According to ωB97M-V/SMD//B3LYP-D4, the second transition state for cleavage of the Si-N bond in the silicon nitride cluster model SiF3-NHSiH3 by aqueous HF2⁻ (no further explicit waters, etchant at 1 mol/L, associative path; at this point: Si-F forms and H transfer) has a Wiberg bond order (WBO) of the silicon–nitrogen bond to the leaving group of 0.53, a net atomic charge of the silicon centre from intrinsic atomic orbitals of 2.03 e, a leaving-nitrogen IAO charge of -1.01 e and a Wiberg bond index of the forming Si–F bond of 0.09.
According to ωB97M-V/SMD//B3LYP-D4, the first transition state in the aqueous cleavage of the Si-N bond of Si(OH)2F-NHSiH3 (a cluster model of silicon nitride) by water (3 further explicit waters, in pure water, associative path; at this point: Si-O forms) has a Wiberg bond order (WBO) of the silicon–nitrogen bond to the leaving group of 0.76, a net atomic charge of the silicon centre from intrinsic atomic orbitals of 1.90 e, a leaving-nitrogen IAO charge of -1.20 e and a Wiberg bond index of the forming Si–O bond of 0.22.